compound & symmetry & system & theory & remark & result \\
\hline
a single Sn adatom at a B step (with a triangular microfacet) of Pt(111) & - & - & r2SCAN+rVV10 & the slab's magnetism may be an artefact & energy at the step's foot relative to the terrace -0.520 eV \\
surface reaction SiI* + H* → HI* + Si* on the Co/Si-terminated CoSi$_{2}$(110) surface & - & - & rev-vdW-DF2 & this method missed its lab check; only an estimate, as no saddle converged & activation barrier from the separately adsorbed reactants 1.64 eV \\
clean α-Al$_{2}$O$_{3}$(1-102) & - & Hf atom (bonded to 4 Cl, and to 2 O of the surface) of intact adsorbed HfCl4, coverage 0.82 per nm² & r2SCAN on r2SCAN+rVV10 geometries & - & Bader charge of Hf (ground state) 2.47 e; Bader charge of Hf (with the core hole, counting its charge) 2.48 e; adsorbate's gain of Bader electrons with the core hole (which overstates the charge transfer) 0.37 \\
AlN & P6$_{3}$mc, No. 186 & (10-10) cleavage through a layer of substitutional C on N sites, wurtzite structure, 1.62 C per nm² or 1 per 4 primitive cells of the plane, neutral cell, cut between atomic planes 1.79 Å apart, with Al and N outermost on both sides & r2SCAN & not checked against measurements & change in the rigid work of separation per C atom (from the pure crystal's) -0.77 eV; peak traction (in rigid separation) 43.9 GPa; relative change in the peak traction (from the pure crystal's) -1.4 % \\
BiSbTe$_{3}$ & P2/m, No. 10 & Sb-site As (As$_{Sb}$), an ordered alloy & HSE06 & this method missed its lab check & only stable charge 0.00 e \\
clausthalite (PbSe) & - & interstitial C (C$_{i}$) & HSE06 & a lower state may be missing; a charge may not be stable; a further charge may be stable; this method missed its lab check & highest stable charge 4 e; lowest stable charge -2 e \\
interstitial hydrogen in amorphous indium hafnium oxide (In:Hf = 5:1) & - & mean over sites & HISS & a learned potential made the glass; not checked against measurements; some of its traps are shallow in r2SCAN, and may ionise in a larger cell & energy as a hydroxyl beside two trapped electrons less that as a hydride (charge -1) -0.30 eV \\
amorphous InGaZnO4 & - & reaction Ga-O + HCl → Ga-Cl + H-O of one molecule with one Ga-O bond, at one 1.84 Å bond picked as typical, with the attacked Ga bonded to 4 O, and the leaving O to 2 Ga and 1 Zn at angles of 115° and 122° to the bond & PBE0-D3(BJ) on r2SCAN+rVV10 geometries & a learned potential made the glass & calculated gap of the cell at Γ (before the molecule comes) 3.34 eV \\
gas-phase addition Mo((CH3)3CN)2(N(CH3)2)2 + SiH4 → MoH(SiH3NC(CH3)3)((CH3)3CN)(N(CH3)2)2 & - & - & r2SCAN-D4//ωB97X-D3(BJ) & not checked against measurements; part of the path wasn't followed, so the barrier may be higher & activation enthalpy at 298 K (from separated reactants, singlet path) 65.9 kJ/mol \\
SiH$_{4}$/Ir(111) precovered with hfac at a density of 1.9 nm⁻² & - & 1.61 nm² cell, hfac: hexafluoroacetylacetonate & r2SCAN+rVV10//rev-vdW-DF2 & the same calculation in rev-vdW-DF2 missed its lab check on clean surfaces; it may split as it lands & adsorption energy (negative if bound) -0.31 eV \\
amorphous Ga-Zn oxide (Ga:Zn = 1:2) & - & O atom (bonded to 4 Zn; 3.48 Å from the defect) at an O vacancy (charge +2; the missing O was bonded to 1 Ga and 3 Zn; nearest metals Ga at 2.1 Å, Zn at 2.3 Å, Zn at 2.4 Å, Zn at 2.5 Å and Zn at 3.2 Å) & r2SCAN & not checked against measurements; a learned potential made the glass; without the cell's charged background, about 0.2 eV higher per unit of positive charge; with the core hole its sign may differ & initial-state O 1s binding-energy shift (relative to its element's mean in the defect-free film) 0.19 eV; initial-state O 1s binding-energy shift (relative to the same atom without the defect) 0.28 eV \\
elimination of one CH$_{3}$CH(CH$_{2}$)CH$_{3}$ ligand from surface-bound Al(CH$_{3}$CH(CH$_{2}$)CH$_{3}$)2(ethylcyclopentadienyl), leaving Al(CH$_{3}$CH(CH$_{2}$)CH$_{3}$)(ethylcyclopentadienyl)* and CH$_{3}$CH(CH$_{2}$)CH$_{3}$* on the Al-terminated (100) face of RuAl & - & - & RPBE//rev-vdW-DF2 & an adsorbate's ring lies on the surface, and has nearly left its metal & activation barrier from the adsorbed reactant 0.61 eV \\